Computed values

Formula, Space group, System, Method, Remark, Result
trigonal Bi2Na2KRb3, P3m1, "Sn_Bi center (site 1 of 2), 1/8 substitution", r2SCAN+rVV10, "doubtful: the moment doesn't fit the electron count, so bands are partly filled on this k-mesh", calculated highest occupied to lowest unoccupied eigenvalue gap 0.000 eV
δ-Pd2Al3, P-3m1, "Tl substituting for Al (11-fold site), 1 in 27", r2SCAN, -, density of states within about 0.4 eV of the Fermi energy 0.228 states/eV per atom
monoclinic KAs2, C2/m, "Ba_K center, 1/12 substitution", HSE06, -, calculated largest gap near E_F 0.691 eV; calculated highest occupied to lowest unoccupied eigenvalue gap 0.000 eV
Pt2Pd2Sn, C2/m, -, LDA (VWN), -, density of states within about 0.2 eV of the Fermi energy 0.623 states/eV per atom
hexagonal In3CuPt2La3 (10-10), P-62m, slab thickness = 20.0 Å, r2SCAN+SOC, -, work function Φ 2.8 eV
orthorhombic Ni5Pd2Pt, Pmm2, "neutral V_Ni center (site 5 of 5), 32 atoms per supercell, pure elements as reference", PBEsol, -, formation energy E_f 1.4 eV
tetragonal Ga3InAg4La2, P-4m2, "neutral V_Ga center (4-fold site), 30 atoms per supercell, pure elements as reference", HSE06, doubtful: it includes the strain energy of another functional's geometry, formation energy E_f 1.5 eV
orthorhombic Ni3AgY2Ge4, C222, "Si_Ge center (site 2 of 3), 1/12 substitution", PBEsol, -, density of states within about 0.4 eV of the Fermi energy 0.472 states/eV per atom
Cs2NaTiBr6, Fm-3m, "(110) surface, 11.5 Å film", r2SCAN, -, E_vac − E_VBM 4.8 eV
tetragonal SnGa2Te (110), I-42d, slab thickness = 8.7 Å, r2SCAN, -, E_vac − E_CBM 4.0 eV
cubic Co5Zr, F-43m, "neutral V_Co center (16-fold site), 24-site supercell", r2SCAN, -, density of states within about 0.4 eV of the Fermi energy 0.946 states/eV per atom; spin polarization P close to the Fermi level -62.56 %; net spin magnetic moment per cell 27.59 μ_B; largest single-site spin moment (m_max) 1.891 μ_B
monoclinic Au3PdLu, Cm, -, PBEsol, -, volume per atom 18 A^3/atom